ZrCu2SiGe (#63) by LDA → cell volume per atom 14 Å³/atom
ZnGe2O5 (#15) by GGA-PBEsol → cell volume per atom 11 Å³/atom
Hg5Se4Te (#160) by Hartree-Fock → cell volume per atom 33 Å³/atom
SrMgO2 (#129) by MS2 → cell volume per atom 14 Å³/atom